When holes in the valence band of CaAgAs in P-62m is calculated with r2SCAN + spin-orbit coupling (remark: The undoped crystal's own electrons and holes change the coefficient by 10 μV/K or more up to 10¹⁸ per cm³ at 300 K, up to 10¹⁹ at 600 K and up to 10¹⁹ at 900 K, and the second set's often at heavier doping and lower temperature too. Those values hang on the gap, and on giving electrons and holes the same relaxation time. r2SCAN usually makes a gap too narrow. HSE06 gives these bands a gap of 0.07 eV), the Seebeck coefficient at 300 K and a carrier concentration of 1e+18 cm⁻³ is 98 μV/K, the Seebeck coefficient at 300 K and a carrier concentration of 1e+19 cm⁻³ is 119 μV/K and the Seebeck coefficient at 300 K and a carrier concentration of 1e+20 cm⁻³ is 34 μV/K.
We ran HSE06 + spin-orbit coupling on holes in Ba2ZrTiO6 in Fm-3m and found that its Seebeck coefficient at 300 K and a carrier concentration of 1e+18 cm⁻³ is 736 μV/K, its Seebeck coefficient at 300 K and a carrier concentration of 1e+19 cm⁻³ is 538 μV/K, its Seebeck coefficient at 300 K and a carrier concentration of 1e+20 cm⁻³ is 342 μV/K and its Seebeck coefficient at 300 K and a carrier concentration of 1e+21 cm⁻³ is 158 μV/K.
We ran HSE06 + spin-orbit coupling on electrons in the conduction band of La<sub>2</sub>NSeF in C2/m and found that its Seebeck coefficient at 300 K and a carrier concentration of 1e+18 cm⁻³ is -520 μV/K, its Seebeck coefficient at 300 K and a carrier concentration of 1e+19 cm⁻³ is -326 μV/K, its Seebeck coefficient at 300 K and a carrier concentration of 1e+20 cm⁻³ is -159 μV/K and its Seebeck coefficient at 300 K and a carrier concentration of 1e+21 cm⁻³ is -61 μV/K.
When electrons in the conduction band of Ba<sub>4</sub>ZrTi<sub>3</sub>O<sub>12</sub> in I4mm is calculated with HSE06 + spin-orbit coupling, the Seebeck coefficient at 300 K and a carrier concentration of 1e+18 cm⁻³ is -503 μV/K, the Seebeck coefficient at 300 K and a carrier concentration of 1e+19 cm⁻³ is -308 μV/K, the Seebeck coefficient at 300 K and a carrier concentration of 1e+20 cm⁻³ is -134 μV/K and the Seebeck coefficient at 300 K and a carrier concentration of 1e+21 cm⁻³ is -54 μV/K.
We ran HSE06 + spin-orbit coupling on holes in the valence band of 3R-MoSe<sub>2</sub> and found that its Seebeck coefficient at 300 K and a carrier concentration of 1e+18 cm⁻³ is 474 μV/K, its Seebeck coefficient at 300 K and a carrier concentration of 1e+19 cm⁻³ is 279 μV/K, its Seebeck coefficient at 300 K and a carrier concentration of 1e+20 cm⁻³ is 110 μV/K and its Seebeck coefficient at 300 K and a carrier concentration of 1e+21 cm⁻³ is 47 μV/K.
We ran HSE06 + spin-orbit coupling on holes in Sr2Zn2As3 in C2/m and found that its Seebeck coefficient at 300 K and a carrier concentration of 1e+18 cm⁻³ is 488 μV/K, its Seebeck coefficient at 300 K and a carrier concentration of 1e+19 cm⁻³ is 291 μV/K, its Seebeck coefficient at 300 K and a carrier concentration of 1e+20 cm⁻³ is 102 μV/K and its Seebeck coefficient at 300 K and a carrier concentration of 1e+21 cm⁻³ is 3 μV/K.
We ran r2SCAN + spin-orbit coupling on holes in the valence band of Sr<sub>4</sub>CaTe<sub>5</sub> in I4/mmm and found that its Seebeck coefficient at 300 K and a carrier concentration of 1e+18 cm⁻³ is 462 μV/K, its Seebeck coefficient at 300 K and a carrier concentration of 1e+19 cm⁻³ is 268 μV/K, its Seebeck coefficient at 300 K and a carrier concentration of 1e+20 cm⁻³ is 101 μV/K and its Seebeck coefficient at 300 K and a carrier concentration of 1e+21 cm⁻³ is 26 μV/K.
When electrons in the conduction band of MgZnSnSe<sub>4</sub> in I-4 is calculated with HSE06 + spin-orbit coupling, the Seebeck coefficient at 300 K and a carrier concentration of 1e+18 cm⁻³ is -295 μV/K, the Seebeck coefficient at 300 K and a carrier concentration of 1e+19 cm⁻³ is -123 μV/K and the Seebeck coefficient at 300 K and a carrier concentration of 1e+20 cm⁻³ is -34 μV/K.
When holes in the valence band of scheelite-type NaTcO<sub>4</sub> in I4<sub>1</sub>/a is calculated with r2SCAN + spin-orbit coupling, the Seebeck coefficient at 300 K and a carrier concentration of 1e+18 cm⁻³ is 750 μV/K, the Seebeck coefficient at 300 K and a carrier concentration of 1e+19 cm⁻³ is 552 μV/K, the Seebeck coefficient at 300 K and a carrier concentration of 1e+20 cm⁻³ is 356 μV/K and the Seebeck coefficient at 300 K and a carrier concentration of 1e+21 cm⁻³ is 172 μV/K.
We ran HSE06 + spin-orbit coupling on electrons in Bi2ZnPdO6 in R3 and found that its Seebeck coefficient at 300 K and a carrier concentration of 1e+18 cm⁻³ is -519 μV/K, its Seebeck coefficient at 300 K and a carrier concentration of 1e+19 cm⁻³ is -323 μV/K, its Seebeck coefficient at 300 K and a carrier concentration of 1e+20 cm⁻³ is -145 μV/K and its Seebeck coefficient at 300 K and a carrier concentration of 1e+21 cm⁻³ is -38 μV/K.
When holes in the valence band of SrTaAsO<sub>6</sub> in P312 is calculated with HSE06 + spin-orbit coupling (remark: The holes are so heavy that they may hop rather than move in bands, which the calculation assumes), the Seebeck coefficient at 300 K and a carrier concentration of 1e+18 cm⁻³ is 799 μV/K, the Seebeck coefficient at 300 K and a carrier concentration of 1e+19 cm⁻³ is 601 μV/K, the Seebeck coefficient at 300 K and a carrier concentration of 1e+20 cm⁻³ is 403 μV/K and the Seebeck coefficient at 300 K and a carrier concentration of 1e+21 cm⁻³ is 208 μV/K.
We ran r2SCAN + spin-orbit coupling on holes in the valence band of P<sub>2</sub>TeO<sub>6</sub>F<sub>2</sub> in P-3 and found that its Seebeck coefficient at 300 K and a carrier concentration of 1e+18 cm⁻³ is 652 μV/K, its Seebeck coefficient at 300 K and a carrier concentration of 1e+19 cm⁻³ is 454 μV/K, its Seebeck coefficient at 300 K and a carrier concentration of 1e+20 cm⁻³ is 260 μV/K and its Seebeck coefficient at 300 K and a carrier concentration of 1e+21 cm⁻³ is 96 μV/K.
We ran HSE on holes in ErVO4 in I41/amd and found that its Seebeck coefficient at 300 K and a carrier concentration of 1e+18 cm⁻³ is 709 μV/K, its Seebeck coefficient at 300 K and a carrier concentration of 1e+19 cm⁻³ is 511 μV/K, its Seebeck coefficient at 300 K and a carrier concentration of 1e+20 cm⁻³ is 314 μV/K and its Seebeck coefficient at 300 K and a carrier concentration of 1e+21 cm⁻³ is 137 μV/K.
When holes in the valence band of CdCl2-type CdBr<sub>2</sub> is calculated with HSE06 + spin-orbit coupling, the Seebeck coefficient at 300 K and a carrier concentration of 1e+18 cm⁻³ is 725 μV/K, the Seebeck coefficient at 300 K and a carrier concentration of 1e+19 cm⁻³ is 527 μV/K, the Seebeck coefficient at 300 K and a carrier concentration of 1e+20 cm⁻³ is 335 μV/K and the Seebeck coefficient at 300 K and a carrier concentration of 1e+21 cm⁻³ is 164 μV/K.
We ran r2SCAN + spin-orbit coupling on holes in CaRh2Si2 in I4/mmm (remark: The undoped crystal's own electrons and holes change the coefficient by 10 μV/K or more up to 10²¹ per cm³ at 300 K, up to 10²¹ at 600 K and up to 10²¹ at 900 K, and the second set's often at heavier doping and lower temperature too. Those values hang on the overlap, and on giving electrons and holes the same relaxation time. HSE06 gives these bands no gap) and found that its Seebeck coefficient at 300 K and a carrier concentration of 1e+18 cm⁻³ is 0 μV/K, its Seebeck coefficient at 300 K and a carrier concentration of 1e+19 cm⁻³ is 0 μV/K, its Seebeck coefficient at 300 K and a carrier concentration of 1e+20 cm⁻³ is 0 μV/K and its Seebeck coefficient at 300 K and a carrier concentration of 1e+21 cm⁻³ is 0 μV/K.
When holes in the valence band of K<sub>2</sub>GeSe<sub>3</sub> in P-1 is calculated with HSE06 + spin-orbit coupling, the Seebeck coefficient at 300 K and a carrier concentration of 1e+18 cm⁻³ is 634 μV/K, the Seebeck coefficient at 300 K and a carrier concentration of 1e+19 cm⁻³ is 436 μV/K, the Seebeck coefficient at 300 K and a carrier concentration of 1e+20 cm⁻³ is 242 μV/K and the Seebeck coefficient at 300 K and a carrier concentration of 1e+21 cm⁻³ is 78 μV/K.